Simulation summary

- ZnSnN2 (Ima2): GGA-PBE volume 14 Å³/atom